Computed values

Crystal	Space group	System	Functional	Electron affinity χ [eV]
NaIO2F2	Cmcm	(010) surface, ending in 2 O over IF2, from the bulk band edges	DFT (r2SCAN)	3.31
tetragonal Be<sub>2</sub>GeN<sub>4</sub>Si	No. 82	(102) face, Be2GeN4Si termination above Be2GeN4Si, from the bulk band edges	DFT (r2SCAN)	2.78
rhombohedral B<sub>2</sub>S<sub>4</sub>Sr	No. 148	(01-12) face, S termination above SrB, from the bulk band edges	hybrid DFT (HSE06)	3.25
BiVO4	Pbcn	(011) surface, ending in BiO (out of BiVO2) over O, VO (out of BiVO2) and O, from the bulk band edges	DFT (r2SCAN)	3.97
tetragonal Ba<sub>3</sub>Fe<sub>2</sub>O<sub>6</sub>	No. 139	(103) face, Ba termination above O, from the bulk band edges	r²SCAN+U	1.26
rhombohedral O<sub>6</sub>SnSr<sub>4</sub>	No. 167	(10-11) face, O termination above 2 Sr, from the bulk band edges	DFT (r2SCAN)	0.28
orthorhombic CaCoO<sub>8</sub>Te<sub>2</sub>	No. 65	(111) face, half a layer of CoO<sub>2</sub> termination above O, from the bulk band edges	r²SCAN+U	5.96
Bi6MgNb3O18	P1	(001) surface, ending in 2 O over 2 Bi, from the bulk band edges	hybrid DFT (HSE06)	4.85